Mo(C6H6)2 adsorbed on a full inhibitor layer of acetic acid (bound by AcOH + NH2* → C2H3O2* + NH3; 4.3 per nm²), less one molecule per cell, on NH2/NH-terminated amorphous Si3N4 (4.3 NH2/nm², 4.3 NH/nm²) (1.16 nm² of surface per supercell) was studied in transition-state theory on ωB97M-V//r2SCAN+rVV10 (remark: not checked against measurements; a structure isn't fully relaxed; one patch of a glass that a learned potential made; the slab has a lower form; with estimated vibrations), where its molecular desorption activation energy from the local Arrhenius slope at 250 °C equals 0.84 eV, its log10(k_des/s⁻¹) for molecular desorption at 150 °C equals 6.4, its log10(k_des/s⁻¹) for molecular desorption at 250 °C equals 8.4 and its log10(k_des/s⁻¹) for molecular desorption at 350 °C equals 9.6.
Tricarbonyl(trimethylenemethane)ruthenium adsorbed on a full inhibitor layer of trimethoxy(propyl)silane (bound by Si(nPr)(OMe)3 → SiC5H13O2* + CH2O* + ½ H2; 2.0 per nm²), less one molecule per cell, on bare W(110) (1.48 nm² cell) was studied in transition-state theory on rev-vdW-DF2//r2SCAN+rVV10 (remark: not checked against measurements; the adsorbed molecule has taken so much charge that it has all but reacted; the reference layer relaxed to a lower form; with estimated vibrations), where its molecular desorption activation energy from the local Arrhenius slope at 250 °C equals 4.24 eV, its log10(k_des/s⁻¹) for molecular desorption at 150 °C equals -30.2, its log10(k_des/s⁻¹) for molecular desorption at 250 °C equals -20.5 and its log10(k_des/s⁻¹) for molecular desorption at 350 °C equals -14.0.
Within transition-state theory on ωB97M-V//r2SCAN+rVV10, bis(cyclopentadienyl)ruthenium adsorbed on a full inhibitor layer of bis(dimethylamino)dimethylsilane (bound by SiMe2(NMe2)2 + H* → SiC4H12N* + C2H7N; 2.1 per nm²), less one molecule per cell, on amorphous SiO2 with 4.1 OH per nm² (1.45 nm² cell) (remark: not checked against measurements; one patch of a glass that a learned potential made; the reference layer relaxed to a lower form; the slab has a lower form; with estimated vibrations) is found to have a molecular desorption activation energy from the local Arrhenius slope at 250 °C of 0.70 eV, a log10(k_des/s⁻¹) for molecular desorption at 150 °C of 7.9, a log10(k_des/s⁻¹) for molecular desorption at 250 °C of 9.6 and a log10(k_des/s⁻¹) for molecular desorption at 350 °C of 10.6.
H2O adsorbed on a full inhibitor layer of pyridine (bound by pyridine → C5H4N* + ½ H2; 4.5 per nm²) on clean (100)-oriented TiN surface (1.78 nm² of surface per supercell) was studied in transition-state theory on rev-vdW-DF2//r2SCAN+rVV10 (remark: r2SCAN+rVV10 missed its lab check on layers' densities and losses), where its molecular desorption activation energy from the local Arrhenius slope at 250 °C equals 0.74 eV, its log10(k_des/s⁻¹) for molecular desorption at 150 °C equals 7.7, its log10(k_des/s⁻¹) for molecular desorption at 250 °C equals 9.4, its log10(k_des/s⁻¹) for molecular desorption at 350 °C equals 10.6 and its log10(k_des/s⁻¹) for molecular desorption at 450 °C equals 11.4.
Within transition-state theory on r2SCAN+rVV10, tricarbonyl(2,3-dimethylbutadiene)ruthenium adsorbed on Ru(0001) with a (2×2) overlayer of 0.25 ML O in hcp hollow sites (1.01 nm² of surface per supercell) (remark: not checked against measurements) is found to have a molecular desorption activation energy from the local Arrhenius slope at 250 °C of 3.70 eV, a log10 of the pre-exponential factor for molecular desorption in s⁻¹ at 250 °C of 21.8, a log10(k_des/s⁻¹) for molecular desorption at 150 °C of -22.3, a log10(k_des/s⁻¹) for molecular desorption at 250 °C of -13.9, a log10(k_des/s⁻¹) for molecular desorption at 350 °C of -8.2 and a log10(k_des/s⁻¹) for molecular desorption at 450 °C of -4.1.
HCOOH adsorbed on clean copper (111) surface (0.88 nm² of surface per supercell) was studied in transition-state theory on rev-vdW-DF2//r2SCAN+rVV10 (remark: this method missed its lab check on desorption), where its molecular desorption activation energy from the local Arrhenius slope at 250 °C equals 0.32 eV, its log10(k_des/s⁻¹) for molecular desorption at 150 °C equals 12.1 and its log10(k_des/s⁻¹) for molecular desorption at 250 °C equals 12.8.
Within transition-state theory on rev-vdW-DF2//r2SCAN+rVV10, bis(cyclopentadienyl)dimethylhafnium adsorbed on amorphous TiO2 with 4.1 OH per nm² (1.46 nm² cell) (remark: not checked against measurements; one patch of a glass that a learned potential made) is found to have a molecular desorption activation energy from the local Arrhenius slope at 250 °C of 0.79 eV, a log10(k_des/s⁻¹) for molecular desorption at 150 °C of 8.7, a log10(k_des/s⁻¹) for molecular desorption at 250 °C of 10.5, a log10(k_des/s⁻¹) for molecular desorption at 350 °C of 11.7 and a log10(k_des/s⁻¹) for molecular desorption at 450 °C of 12.6.
Within transition-state theory on optB88-vdW//r2SCAN+rVV10, butanethiol adsorbed on unpassivated (111)-oriented CoSi2 with a terminal Si-Co-Si trilayer (1.10 nm² of surface per supercell) (remark: not checked against measurements) is found to have a molecular desorption activation energy from the local Arrhenius slope at 250 °C of 1.00 eV, a log10(k_des/s⁻¹) for molecular desorption at 150 °C of 5.9, a log10(k_des/s⁻¹) for molecular desorption at 250 °C of 8.2, a log10(k_des/s⁻¹) for molecular desorption at 350 °C of 9.7 and a log10(k_des/s⁻¹) for molecular desorption at 450 °C of 10.8.
Butanethiol adsorbed on Co(0001), with a full layer of H in fcc hollows (0.84 nm² cell) was studied in transition-state theory on optB88-vdW//r2SCAN+rVV10 (remark: not checked against measurements), where its molecular desorption activation energy from the local Arrhenius slope at 250 °C equals 0.58 eV, its log10(k_des/s⁻¹) for molecular desorption at 150 °C equals 9.7, its log10(k_des/s⁻¹) for molecular desorption at 250 °C equals 11.1, its log10(k_des/s⁻¹) for molecular desorption at 350 °C equals 11.9 and its log10(k_des/s⁻¹) for molecular desorption at 450 °C equals 12.6.
Within transition-state theory on r2SCAN+rVV10, (2,4-dimethylpentadienyl)(ethylcyclopentadienyl)ruthenium adsorbed on amorphous Al2O3 surface bearing 7.2 OH groups per nm² (1.11 nm² of surface per supercell) (remark: not checked against measurements; one patch of a glass that a learned potential made; the slab has a lower form) is found to have a molecular desorption activation energy from the local Arrhenius slope at 250 °C of 1.12 eV, a log10 of the pre-exponential factor for molecular desorption in s⁻¹ at 250 °C of 18.2, a log10(k_des/s⁻¹) for molecular desorption at 150 °C of 4.8, a log10(k_des/s⁻¹) for molecular desorption at 250 °C of 7.4, a log10(k_des/s⁻¹) for molecular desorption at 350 °C of 9.1 and a log10(k_des/s⁻¹) for molecular desorption at 450 °C of 10.4.
Within transition-state theory on optB88-vdW//r2SCAN+rVV10, SiH4 adsorbed on Si(100)-(2×1):Cl with one Cl per dimer atom (1.18 nm² of surface per supercell) (remark: not checked against measurements) is found to have a molecular desorption activation energy from the local Arrhenius slope at 250 °C of 0.08 eV, a log10(k_des/s⁻¹) for molecular desorption at 150 °C of 12.0, a log10(k_des/s⁻¹) for molecular desorption at 250 °C of 12.2, a log10(k_des/s⁻¹) for molecular desorption at 350 °C of 12.3 and a log10(k_des/s⁻¹) for molecular desorption at 450 °C of 12.4.
MoCl5 adsorbed on a full inhibitor layer of acetic acid (bound by AcOH + OH* → C2H3O2* + H2O; 3.8 per nm²) on OH-terminated disordered RuO2 layer on Ru(0001) at 3.8 OH/nm², modelling native ruthenium oxide (1.57 nm² of surface per supercell) was studied in transition-state theory on r2SCAN+rVV10 (remark: not checked against measurements; its electronic state is in doubt; one patch of a glass that a learned potential made; with estimated vibrations), where its molecular desorption activation energy from the local Arrhenius slope at 400 °C equals 1.46 eV, its log10 of the pre-exponential factor for molecular desorption in s⁻¹ at 400 °C equals 19.0, its log10(k_des/s⁻¹) for molecular desorption at 250 °C equals 4.9, its log10(k_des/s⁻¹) for molecular desorption at 400 °C equals 8.1 and its log10(k_des/s⁻¹) for molecular desorption at 550 °C equals 10.0.